When C6H8I4Hg2N2 in P-1 is calculated with HSE12, the theoretical electronic band gap is 3.60 eV. When triclinic C4H12I4N2 in P-1, triclinic is calculated with mTASK, the theoretical minimum vertical band gap is 2.936 eV. When hexagonal Ni3Nb in P63/mmc, hexagonal is calculated with SevenNet-0 (machine-learned potential), the incompressibility is 231 GPa. When tetragonal W2CrCN2 in I4/mmm, tetragonal is calculated with HISS, the theoretical electronic band gap is 0.00 eV. When TiTaO4 in Pnc2 is calculated with r2SCAN (remark: doubtful: the run may have ended in a false, metastable or unconverged electronic or spin state), the density of states N(E) averaged over approximately EF ± 0.4 eV is 0.450 states/eV per atom and the spin polarization ratio near the Fermi energy is 95.39 %. When BaCaPb in Pnma (-1% biaxial strain in the (100) plane) is calculated with PBEsol, the cell volume per atom is 37.0 Å³ per atom. When trigonal bismuth telluride in P-3m1, trigonal (+2% biaxial (0001) strain at constant perpendicular cell length) is calculated with rev-vdW-DF2, the hole conductivity effective mass (directional harmonic mean) is 0.278 m_e, the strain energy is 5.281 meV per atom and the ⟨σ∥⟩ (tension positive) is 1.392 GPa. Experimentally, unstrained Bi2Te3 (R-3m) has a hole mass of 0.21 m_e (300 K). When monoclinic Ga7N2P2As3 in Cm, monoclinic is calculated with SevenNet-0 (machine-learned potential), the cell volume per atom is 19.3 Å³ per atom. When orthorhombic TiLuNO2 in Imma, orthorhombic is calculated with TASK, the threshold energy for strong absorption (10 per micrometer) is 2.188 eV, the spectral reflectance at 589 nm is 27.38 %, the optical constant n at 589 nm is 3.152, the 589 nm extinction coefficient is 0.349, the optical constant n at 193 nm is 2.305 and the 193 nm extinction coefficient is 1.043. When Ta2Pd in I4/mcm is calculated with r2SCAN, the density of states N(E) averaged over approximately EF ± 0.2 eV is 0.869 states/eV per atom. We ran PBEsol+D3 on Li2BrI in P4/mmm and found that its lowest q = 0 optical phonon frequency ν_opt (minus sign if imaginary) is 52.33 cm^-1. We ran HSE06 on stannite Cu2CdGeSe4 in I-42m (-1.2% uniaxial strain along [110]) and found that its theoretical electronic band gap is 0.88 eV. As measured, unstrained Cu2CdGeSe4 (stannite, I-42m) has a band gap of 1.29 eV (300 K, indirect). When orthorhombic Sc5Sb4Se in Immm, orthorhombic is calculated with r2SCAN, the crystallographic density Dx is 5.348 g/cm^3, the mean nearest-neighbor separation is 2.886 Å, the a is 4.099 Å, the b-axis lattice constant is 5.822 Å, the cell length c is 20.58 Å and the average nearest-neighbor distance at the 6-coordinate Se site is 2.865 Å. When perovskite bismuth indate in Pna21, orthorhombic (+0.75% isotropic strain within the (100) plane) is calculated with PBEsol, the theoretical electronic band gap is 2.85 eV. We ran r2SCAN on gurimite (barium orthovanadate) and found that its CBM effective mass is 2.17 m_e. We ran PBEsol on YCo3Ni2 in P6/mmm (spins up-up-down) and found that its density of states N(E) averaged over approximately EF ± 0.2 eV is 1.740 states/eV per atom and its highest spin magnetic moment among all atomic sites is 0.313 Bohr magnetons.